Computed values

| Crystal | Symmetry | Case | Theory | Result | measured |
|---|---|---|---|---|---|
| triclinic Hg6Sb2OF12 | P1 | - | r2SCAN meta-GGA | density 7.05 g/cm3; energy relative to competing phases 47 meV per atom; crystal binding energy relative to isolated atoms 2.76 eV atom⁻¹ | - |
| LaNi4Cu | P-6m2 | - | r2SCAN meta-GGA | density 8.51 g/cm3; energy relative to competing phases 2 meV per atom; crystal binding energy relative to isolated atoms 4.63 eV atom⁻¹; N(E_F) 0.74 per eV per atom | - |
| rhombohedral Ti3N2H2 | R-3m | - | r2SCAN meta-GGA | density 4.91 g/cm3; energy relative to competing phases -4 meV per atom; crystal binding energy relative to isolated atoms 5.41 eV atom⁻¹; N(E_F) 0.32 per eV per atom | - |
| orthorhombic magnesium niobium oxide MgNb2O5 | Cmcm | - | DFT (PBEsol) | density 4.84 g/cm3; N(E_F) 0.22 per eV per atom | - |
| trigonal Na2Mg(CO3)2 | P-3 | - | r2SCAN meta-GGA | density 2.52 g/cm3; crystal binding energy relative to isolated atoms 5.27 eV atom⁻¹ | Na2Mg(CO3)2 (eitelite, R-3): density 2.74 g/cm³ (X-ray density) |
| rhombohedral cesium potassium gold antimonide CsK2Au3Sb2 | R-3m | - | r²SCAN+rVV10 | density 6.98 g/cm3; energy relative to competing phases -18 meV per atom; crystal binding energy relative to isolated atoms 3.00 eV atom⁻¹ | - |
| triclinic Hg3TaOF5 | P1 | - | r²SCAN+rVV10 | density 7.64 g/cm3; energy relative to competing phases 25 meV per atom; crystal binding energy relative to isolated atoms 4.05 eV atom⁻¹ | - |
| CaGeN2 | I-42d | - | r2SCAN meta-GGA | density 4.45 g/cm3; crystal binding energy relative to isolated atoms 4.68 eV atom⁻¹ | - |
| tetragonal Rh-Zn-Al compound Rh3ZnAl2 | P4/mmm | - | r2SCAN meta-GGA | density 8.97 g/cm3; energy relative to competing phases -1 meV per atom; crystal binding energy relative to isolated atoms 5.13 eV atom⁻¹; N(E_F) 0.198 per eV per atom | - |
| monoclinic Ba2LaN2Cl | Cm | non-spin-polarized | r²SCAN+rVV10 | density 5.55 g/cm3; crystal binding energy relative to isolated atoms 4.87 eV atom⁻¹ | - |
| orthorhombic barium indium bromide BaIn2Br4 | Pmn2_1 | - | r²SCAN+rVV10 | density 4.90 g/cm3; energy relative to competing phases 45 meV per atom; crystal binding energy relative to isolated atoms 3.39 eV atom⁻¹ | - |
| tetragonal Nb-W-Sn compound Nb4W5Sn | P4/mmm | non-spin-polarized | r2SCAN meta-GGA | density 13.65 g/cm3; crystal binding energy relative to isolated atoms 6.86 eV atom⁻¹; N(E_F) 0.758 per eV per atom | - |
| rhombohedral copper hafnium bromide Cu2HfBr6 | R-3 | - | r²SCAN+rVV10 | density 5.47 g/cm3; energy relative to competing phases 34 meV per atom; crystal binding energy relative to isolated atoms 3.64 eV atom⁻¹ | - |
| trigonal cerium iridium antimonide CeIrSb | P3m1 | - | r2SCAN meta-GGA | density 10.82 g/cm3; energy relative to competing phases 115 meV per atom; crystal binding energy relative to isolated atoms 5.42 eV atom⁻¹; N(E_F) 0.49 per eV per atom | - |
| hexagonal lithium thorium aluminum silicide LiTh2AlSi2 | P-6m2 | - | r2SCAN meta-GGA | density 7.16 g/cm3; energy relative to competing phases 22 meV per atom; crystal binding energy relative to isolated atoms 4.99 eV atom⁻¹; N(E_F) 0.27 per eV per atom | - |
| orthorhombic Pd-In compound Pd3In | Pmmn | - | DFT-LDA | density 11.86 g/cm3; N(E_F) 0.36 per eV per atom | - |
| hexagonal Mg-Ga-Al compound Mg3Ga2Al4 | P-62m | - | r2SCAN meta-GGA | density 3.19 g/cm3; energy relative to competing phases 25 meV per atom; crystal binding energy relative to isolated atoms 2.86 eV atom⁻¹; N(E_F) 0.29 per eV per atom | - |
| Li2HfF6 | P-31m | - | r2SCAN meta-GGA | density 5.21 g/cm3; energy relative to competing phases -15 meV per atom; crystal binding energy relative to isolated atoms 5.36 eV atom⁻¹ | - |
| orthorhombic ordered Zr0.5Ti0.5Ge | Cmcm | - | r2SCAN meta-GGA | density 6.43 g/cm3; energy relative to competing phases 113 meV per atom; crystal binding energy relative to isolated atoms 5.24 eV atom⁻¹; N(E_F) 0.35 per eV per atom | - |
| CaTaO3(OH) | Cm | - | r²SCAN+rVV10 | density 5.41 g/cm3; energy relative to competing phases 54 meV per atom; crystal binding energy relative to isolated atoms 6.29 eV atom⁻¹ | - |
| monoclinic LiMgBO3 | C2/c | - | r2SCAN meta-GGA | density 2.65 g/cm3 | - |
| hexagonal Sc-Pd-Sn compound ScPdSn | P-62c | - | r2SCAN meta-GGA | density 7.70 g/cm3; energy relative to competing phases -37 meV per atom; crystal binding energy relative to isolated atoms 4.68 eV atom⁻¹; N(E_F) 0.32 per eV per atom | - |
| hexagonal lithium barium copper arsenide LiBa2CuAs2 | P-6m2 | - | r²SCAN+rVV10 | density 5.35 g/cm3; energy relative to competing phases 27 meV per atom; crystal binding energy relative to isolated atoms 3.75 eV atom⁻¹ | - |
| chalcopyrite ZnSnSb2 | - | - | r²SCAN+rVV10 | density 5.72 g/cm3; energy relative to competing phases -41 meV per atom; crystal binding energy relative to isolated atoms 2.77 eV atom⁻¹ | density 5.752 g/cm³ (chalcopyrite, X-ray) |
| Ca4AsCl5 | R-3m | - | r2SCAN meta-GGA | density 2.50 g/cm3; energy relative to competing phases 5 meV per atom; crystal binding energy relative to isolated atoms 4.21 eV atom⁻¹ | - |
| Ag2ZrBr6 | R-3 | - | r²SCAN+rVV10 | density 5.13 g/cm3; energy relative to competing phases 6 meV per atom; crystal binding energy relative to isolated atoms 3.42 eV atom⁻¹ | - |
| hexagonal Na-Ba-Au compound NaBaAu4 | P6/mmm | - | r2SCAN meta-GGA | density 10.72 g/cm3; crystal binding energy relative to isolated atoms 3.35 eV atom⁻¹; N(E_F) 0.24 per eV per atom | - |
| orthorhombic potassium sodium aluminum arsenide K2NaAlAs2 | Ibam | - | r²SCAN+rVV10 | density 2.89 g/cm3; energy relative to competing phases -64 meV per atom; crystal binding energy relative to isolated atoms 2.87 eV atom⁻¹ | density 2.85 g/cm³ (orthorhombic, X-ray density) |
| monoclinic barium rhenium oxide BaRe2O8 | C2/m | - | r2SCAN meta-GGA | density 5.49 g/cm3; crystal binding energy relative to isolated atoms 5.82 eV atom⁻¹ | BaRe2O8 (phase not stated): density 5.91 g/cm³ |
| orthorhombic Ag2CdTeI2 | Imm2 | - | r²SCAN+rVV10 | density 5.65 g/cm3; energy relative to competing phases 76 meV per atom; crystal binding energy relative to isolated atoms 2.50 eV atom⁻¹ | - |
| monoclinic BaAu2S8O28 | C2 | - | r²SCAN+rVV10 | density 3.54 g/cm3; energy relative to competing phases 22 meV per atom; crystal binding energy relative to isolated atoms 4.21 eV atom⁻¹ | - |
| AgReO4 | I41/a | - | r²SCAN+rVV10 | density 7.36 g/cm3; energy relative to competing phases -151 meV per atom; crystal binding energy relative to isolated atoms 5.19 eV atom⁻¹ | density 6.933 g/cm³ |